{"compound": "bixbyite In2O3", "space_group": "Ia-3", "system": "Pd on In's site, S6-symmetric In site, charge +1, no free-carrier scattering, 1e20 defects/cm³", "method": "PBEsol (partly with r2SCAN force constants) + T-matrix and Boltzmann transport", "remark": "the same calculation in r2SCAN missed its lab check on dopants that give free carriers; the defect's scattering is probably a little low", "decrease in the lattice contribution to the thermal conductivity at room temperature [%]": 5.4, "extra thermal resistivity at room temperature [m K/kW]": 4.4}
{"compound": "scandium trialuminide", "space_group": "Pm-3m", "system": "substitutional Co solute on the Al site at a coherent (111) twin boundary", "method": "RPBE on r2SCAN geometries", "remark": "not checked against measurements; this method finds another magnetic state", "segregation energy at the site closest to the fault plane (negative = bound) [eV]": -0.171}
{"compound": "tungsten silicide", "space_group": "I4/mmm", "system": "interstitial indium diffusion", "method": "r²SCAN", "remark": "not checked against measurements; may not be converged with the cell's size; a lower, disordered structure isn't counted", "highest saddle-point energy along the In diffusion path relative to bulk In [eV]": 10.41}
{"compound": "F adsorbed on clean Mo(110), coverage 21.5 nm⁻²", "system": "reaction HF(g) → F(surface) + 1/2 H2(g), 0.84 nm² cell", "method": "rev-vdW-DF2//r2SCAN+rVV10", "remark": "r2SCAN+rVV10 missed its lab check; a rebuilt layer, which a real surface needn't reach", "avg. reaction energy, zero to current coverage [eV]": -0.87}
{"compound": "amorphous SiO2", "system": "reaction Si-O + HF → Si-F + H-O of one molecule with one Si-O bond, at one 1.62 Å bond picked as typical, with the attacked Si bonded to 4 O, and the leaving O to 2 Si at an angle of 128° to the bond, with the molecule beside it, before it reacts", "method": "r2SCAN+rVV10", "remark": "a learned potential made the glass", "q_Bader(attacked Si) [e]": 3.26, "Bader charge on the leaving O atom [e]": -1.62, "Bader charge q of the F from the incoming molecule [e]": -0.78, "Bader charge of the transferred hydrogen [e]": 0.75}
{"compound": "rutile magnesium difluoride", "system": "chlorine-on-fluorine substitution", "method": "r2SCAN with HSE06 band edges", "zero-phonon line for electron capture in charge state +1 [eV]": 7.83, "lattice relaxation energy for electron capture by the +1 charge state [eV]": 1.51, "mean phonon energy E_ph for capture of an electron by the +1 charge state [meV]": 58, "lower bound on the HR factor for electron capture at charge +1": 26.1, "classical barrier for electron capture by multiphonon emission at a center of charge +1 [eV]": 6.59, "FWHM at room temperature of the luminescence from electron capture by a centre of charge +1 [eV]": 0.78}
{"compound": "indium gallium oxide (amorphous, 3 In per 1 Ga)", "system": "O atom (bonded to 2 In and 1 Ga at 1.81 to 2.13 Å), defect-free, quenched sample 1", "method": "r2SCAN with semicore states", "remark": "such values missed their lab check; a learned potential made the glass", "oxygen-17 quadrupolar coupling C_Q [MHz]": 5.09}
{"compound": "gas-phase dissociative electron attachment e⁻ + GeH(OMe)2 → Ge(OMe)2 + H⁻", "method": "CCSD(T)//ωB97X-D3(BJ)", "remark": "not checked against measurements", "thermodynamic threshold energy at 0 K [eV]": 0.34}
{"compound": "perovskite SrTiO3:Zr (1 Zr_Ti per 4 f.u.)", "system": "(110) film at 0% biaxial strain, space group P1, pseudocubic axes a ≤ b", "method": "PBEsol", "remark": "not checked against measurements; for one orientation of the dopants", "lattice constant a [Å]": 3.940, "b-axis lattice constant [Å]": 3.947, "length of lattice vector c [Å]": 3.947, "cell volume divided by the number of formula units [Å^3]": 61.39, "average inter-octahedral bond angle at the shared anions [°]": 165.2, "maximum deviation from 90° of the angles between lattice vectors [°]": 0.1}
{"compound": "TiO2 in the rutile structure with In on 1 of the Ti sites and H on 1 of the interstitial sites in 8 formula units", "system": "lowest arrangement found, stress-free, space group P1, the ideal rutile cell's axes a ≤ b", "method": "PBEsol", "remark": "the same calculation in r2SCAN+rVV10 missed its lab check; undoped rutile TiO2 comes out much too soft", "soft phonon frequency for polarization along a [cm^-1]": 67, "b-axis soft-mode frequency [cm^-1]": 67, "polar soft-mode frequency ω_SM along c [cm^-1]": 110, "proportion of the ionic dielectric response along a arising from the soft phonon": 0.23, "soft-mode fraction of the ionic dielectric tensor component ε_ion,bb": 0.25, "soft-mode share of the c-axis lattice permittivity": 0.12}
{"compound": "the aqueous conversion of [Al(C2H6O7P2)(H2O)5]⁺ (octahedral, singlet, ligand bound by 1 phosphoryl O, protonated at alcohol O and phosphoryl O ×2) to [Al(C2H6O7P2)(H2O)4]⁺ (octahedral, singlet, ligand bound by 2 phosphoryl O, protonated at alcohol O and phosphoryl O ×2)", "system": "balanced by liquid water; ligand, in any protonation state: 1-hydroxyethane-1,1-diphosphonate", "method": "r2SCAN-D4/SMD//B3LYP-D4 with no outer waters", "remark": "not checked against measurements", "ΔG°(25 °C) [kJ/mol]": -10.5}
{"compound": "amorphous TiO2 with 4.1 OH per nm²", "system": "reaction OH* + BuSH → SBu* + H2O (BuSH = butanethiol), 1.46 nm² cell, gas at 10 Pa", "method": "transition-state theory on rev-vdW-DF2//r2SCAN+rVV10", "remark": "this method missed its lab check on sticking probabilities; one patch of a glass that a learned potential made", "Arrhenius parameter E_a for the rate constant from the adsorbed state at 250 °C [eV]": 0.29, "log10 of the forward rate constant from the adsorbed state (s⁻¹) at 250 °C": 9.0, "log10 γ (γ = reaction probability per collision) at 250 °C": -2.9}
{"compound": "reaction MnOF2(g) + e⁻ → MnF2⁺(g) + O(g) + 2e⁻", "method": "r2SCAN-D4//ωB97X-D3(BJ)", "remark": "not checked against measurements", "thermodynamic threshold energy at 0 K [eV]": 14.20}
{"compound": "TaBr3_ads → TaBr2_ads + Br_ads on silicon-terminated TaSi2(10-12)", "method": "harmonic transition-state theory on RPBE//rev-vdW-DF2", "remark": "the surface itself rearranges", "log10 of the forward rate constant in s⁻¹ at 200 °C": 10.9, "log10 of the forward rate constant in s⁻¹ at 300 °C": 11.2, "log10 of the forward rate constant in s⁻¹ at 400 °C": 11.4}
{"compound": "a-Al2O3 with an OH site density of 7.2 sites/nm²", "system": "bis(tert-butylimido)bis(dimethylamido)molybdenum adsorbed on a full inhibitor layer of (dimethylamino)trimethylsilane (bound by SiMe3(NMe2) + H* → SiC3H9* + C2H7N; 2.7 per nm²), less one molecule per cell,, 1.11 nm² cell", "method": "ωB97M-V//r2SCAN+rVV10", "remark": "not checked against measurements; crowded by its periodic images; one patch of a glass that a learned potential made; the slab has a lower form", "molecular ΔE_ads (negative for binding) [eV]": -1.27}
{"compound": "GaAs", "space_group": "F-43m", "system": "Ga vacancy at the Ga core of the 30° Shockley partial, Burgers vector 1/6⟨112⟩, line along ⟨110⟩, glide plane (111), core structure: glide set, with its core atoms paired along the line, one defect per 16.0 Å of line", "method": "HSE06 on r2SCAN geometries", "remark": "not checked against measurements", "stable q (core site, E_F − E_V = E_g/2) [e]": -1, "thermodynamically stable defect charge state in bulk, midgap Fermi level [e]": -2, "+3/+1 charge-state transition energy in the bulk crystal, away from the dislocation, referenced to the bulk valence band edge [eV]": 0.19, "+1/-2 charge-state transition energy in the bulk crystal, away from the dislocation, referenced to the bulk valence band edge [eV]": 0.51, "-2/-3 charge-state transition energy in the bulk crystal, away from the dislocation, referenced to the bulk valence band edge [eV]": 0.71}
{"compound": "transition state of the gas-phase reaction HfCpCl3 + SiH(OSiH3)3 → HfHCl3 + Si(OSiH3)3(cyclo[CHCHCHCHCH])", "system": "singlet path; second reactant: a molecular model of a hydride; surface modeled: silica", "method": "ωB97X-D3(BJ)", "remark": "another of the model's groups binds in the highest saddle, which may lie too low", "length of the developing silicon–carbon bond [Å]": 2.70, "MBO of the forming Si–C bond": 0.20}
{"compound": "gas-phase reaction SnCpCl3 → SnCpCl2 + Cl", "method": "ωB97M-V//PBE0-D3(BJ)", "DH_298 (bond dissociation enthalpy) [kJ/mol]": 357.9, "G(products) − G(reactants) at 298 K and 1 bar [kJ/mol]": 313, "G(products) − G(reactants) at 500 K and 1 bar [kJ/mol]": 282, "G(products) − G(reactants) at 700 K and 1 bar [kJ/mol]": 251}
{"compound": "bilayer HfSe2 (antiparallel, AbC AcB stacking)", "system": "at +2% biaxial strain, sites lettered from the bottom, anions in capitals", "method": "optB86b-vdW", "remark": "not checked against measurements", "VBM relative to the vacuum level above [eV]": -5.740, "conduction band edge E_c relative to the vacuum level on the upper side [eV]": -5.084}
{"compound": "α-Ga2O3", "space_group": "R-3c", "system": "Ni on Ga's site", "method": "r2SCAN with HSE06 band edges", "remark": "this method missed its lab check on levels", "zero-phonon line for electron capture in charge state 0 [eV]": 2.32, "lattice relaxation energy for electron capture by the 0 charge state [eV]": 1.04, "mean phonon energy E_ph for capture of an electron by the 0 charge state [meV]": 71, "lower bound on the HR factor for electron capture at charge 0": 14.8, "classical barrier for electron capture by multiphonon emission at a center of charge 0 [eV]": 0.39, "FWHM at room temperature of the luminescence from electron capture by a centre of charge 0 [eV]": 0.68}
{"compound": "H_i in low-density a-InGaZnO4 (ρ = 5.53 g/cm³)", "system": "168-atom sample no. 4, Fermi level at the conduction band minimum, against ½H2", "method": "HSE06 (relaxed in HSE06)", "remark": "a learned potential made the glass; not checked against measurements; corrected for the glass's own relaxation", "E_form (q = +1, most stable site) [eV]": -0.94}
{"compound": "diamond-cubic Ge", "space_group": "Fd-3m", "system": "interstitial B, charge +1, no free-carrier scattering, 1e20 defects/cm³", "method": "HSE06 (partly with r2SCAN force constants) + T-matrix and Boltzmann transport", "remark": "the same calculation in r2SCAN missed its lab check on dopants that give free carriers; from a small supercell, whose images affect the defect strongly", "decrease in the lattice contribution to the thermal conductivity at room temperature [%]": 31, "extra thermal resistivity at room temperature [m K/kW]": 6.7}
{"compound": "bulk Cu", "space_group": "Fm-3m", "system": "etch reaction Cu(s) + 2 HCl(g) + PMe3(g) → CuCl2(PMe3)(g) + H2(g)", "method": "r2SCAN+rVV10", "overall reaction energy per atom removed [eV]": -0.46}
{"compound": "KCu2Se2", "space_group": "I4/mmm", "system": "r2SCAN structure", "method": "LAK", "a-axis ρ₀λ figure of merit in the constant-mean-free-path approximation [×10⁻¹⁶ Ω m²]": 17.6, "(ρ₀λ)_c, constant mean free path [×10⁻¹⁶ Ω m²]": 98.2, "resistivity × mean free path (constant MFP, based on direction-averaged conductivity) [×10⁻¹⁶ Ω m²]": 24.3}